We ran DFT-PBEsol on GaAlPSb (P-4m2) and found that its B_0 is 66 GPa. We ran DFT-HSE06 on Ti6BAs2 (P-62m, no. 189) and found that its B_0 is 162 GPa. We ran DFT-PBEsol on SnRh3CaGe (P-6m2, no. 187) and found that its B_0 is 138 GPa. When SnKSb (R3m, no. 160) is calculated with DFT-PBEsol, the B_0 is 23 GPa. When Ga2Ni2LaMg (P-3m1, no. 164) is calculated with DFT-PBEsol, the B_0 is 92 GPa. We ran DFT-PBEsol on CoCuTi2 (Imm2) and found that its B_0 is 159 GPa. When PtCuAl2 (Cmme) is calculated with PET-MAD-S 1.6 (machine-learned potential), the B_0 is 141 GPa. When PdIrMg4Ge2 (P-6m2, no. 187) is calculated with DFT-PBEsol, the B_0 is 97 GPa. We ran DFT-PBEsol on Ga3PtBa (I4mm, no. 107) and found that its B_0 is 72 GPa. When ordered In2P0.5As0.5Bi (P-42m, no. 111) is calculated with DFT-r2SCAN, the B_0 is 47 GPa. When HfNa2As2 (P-3m1, no. 164) is calculated with PET-OMat-S (machine-learned potential), the B_0 is 28 GPa. We ran PET-OMAD-S (machine-learned potential) on CdAgPt2In2 (P-4m2) and found that its B_0 is 102 GPa. We ran SevenNet-0+D3(BJ) (machine-learned potential) on H2As2ZrO6 (P-3, no. 147) and found that its B_0 is 12 GPa. We ran DFT-PBEsol on CsCaLaI6 (P312) and found that its B_0 is 6 GPa. When NaSbTe2 (R3m, no. 160) is calculated with DFT-PBEsol, the B_0 is 31 GPa. We ran DFT-PBEsol on HgNa2SiS3Se (Cm, no. 8) and found that its B_0 is 33 GPa. We ran PET-OMat-S (machine-learned potential) on TlIn2Hf (I-4m2, no. 119) and found that its B_0 is 69 GPa. When MoNi2Zn (P4/mmm) is calculated with DFT-HSE06, the B_0 is 201 GPa. We ran DFT-PBEsol on Cs2NaLiMn2Te4 (C222) (remark: not the ground state) and found that its B_0 is 20 GPa. We ran DFT-PBEsol on InIr2Hf (I4/mmm, no. 139) and found that its B_0 is 223 GPa. We ran MACE-MPA-0 (machine-learned potential) on NbAuAl2 (P4/mmm) and found that its B_0 is 156 GPa. When ordered In0.4Ga0.2Al0.4Sb (I-4m2, no. 119) is calculated with SevenNet-l3i5 (machine-learned potential), the B_0 is 37 GPa. When InAuCo2 (P4/mmm, no. 123) is calculated with MACE-MPA-0 (machine-learned potential), the B_0 is 137 GPa. We ran MACE-MPA-0 (machine-learned potential) on ordered K0.5Na0.5AgTe (P-3m1, no. 164) and found that its B_0 is 26 GPa. We ran PET-MAD-S 1.6 (machine-learned potential) on Mg2HgGe (Fm-3m) and found that its B_0 is 60 GPa. We ran DFT-PBEsol on In2Sc3YN6 (P2/m, no. 10) and found that its B_0 is 190 GPa. We ran N12 on LiCd2InTe2Se2 (Fmm2) and found that its B_0 is 34 GPa. When Ta2Al3Si (Fmmm) is calculated with PET-MAD-S 1.6 (machine-learned potential), the B_0 is 100 GPa. When Ga4SiO4 (I-4, no. 82) is calculated with SevenNet-l3i5 (machine-learned potential), the B_0 is 72 GPa. When Zn2CuNiAu2Ti2 (P-4m2, no. 115) is calculated with DFT-PBEsol, the B_0 is 159 GPa. When Mg3Ca5Si4 (P-43m, no. 215) is calculated with DFT-PBEsol, the B_0 is 43 GPa. When SnGeSi4 (P3m1, no. 156) is calculated with PET-OMat-S (machine-learned potential), the B_0 is 69 GPa.